Si2N2O (Cmc21), vacancy of O next to a vacancy of Si by HSE06 hybrid DFT => (0/−1) level relative to the valence band maximum 2.32 eV, (0/−1) level's depth below the conduction band minimum 4.29 eV, (−1/−2) level relative to the valence band maximum 3.12 eV, (−1/−2) level's depth below the conduction band minimum 3.48 eV
CuMgVO$_{4}$ (Cmcm), (112) slab, terminated by 2 O, with O beneath by r2SCAN meta-GGA => mean of the two principal surface stresses (tension positive) 1.7 N/m
3R-MoSeS (R3m), Mo vacancy, in the growth that favours it most by r²SCAN+rVV10 with HSE06 band edges (remark: further charges may be stable) => defect formation energy of the -4 charge state for E$_{F}$ at the valence band edge 8.02 eV
Mo$_{0.238}$Sn$_{0.762}$S$_{2}$ (P$\bar{3}$m1), random-alloy phase by r²SCAN+rVV10 => formation energy from the elements -0.53 eV/atom
BaMgAu$_{2}$Zn$_{2}$ (P$\bar{3}$m1), (0001) slab, AuZn-terminated, with Mg beneath by r2SCAN meta-GGA => work function Φ 4.56 eV
CsRb$_{2}$SiF$_{7}$ (P4/mbm), (210) slab, terminated by CsF (out of CsSiF), with 2 F, Rb, F, Rb, Si (out of CsSiF), F and F beneath, from the bulk band edges by r2SCAN meta-GGA => ionization potential 5.77 eV
Ce3AlTiS7 (P63), (10-11) surface, ending in half a plane of S over S, from the bulk band edges by r2SCAN meta-GGA => ionization potential 4.43 eV
Ti4Mn2N (Fd-3m) by r2SCAN meta-GGA => saturation magnetisation μ_0M_s 0.32 T, DOS spin polarization at E$_{F}$ 1 %
BaZn$_{2}$F$_{6}$ (P$\bar{3}$1m), (11$\bar{2}$0) slab, terminated by 2 F, with F beneath, from the bulk band edges by HSE06 hybrid DFT => CBM depth below vacuum 2.01 eV
zinc-blende CdTe (F$\bar{4}$3m), arsenic-chlorine pair ($\mathrm{As_{Te}}$–$\mathrm{Cl_{Te}}$) by r2SCAN meta-GGA => binding energy of the complex (positive = bound) for $\mathrm{As_{Te}}^{-1}$ + $\mathrm{Cl_{Te}}^{+1}$ → ($\mathrm{As_{Te}}$-$\mathrm{Cl_{Te}}$)$^{0}$ 0.35 eV
Ti$_{3}$Sn (Pm$\bar{3}$m), (111) slab, Ti$_{3}$Sn-terminated, with Ti$_{3}$Sn beneath by r2SCAN meta-GGA => work function Φ 4.23 eV
L10 MnIr, (101) slab, MnIr-terminated, with MnIr beneath by r2SCAN meta-GGA => work function Φ 4.90 eV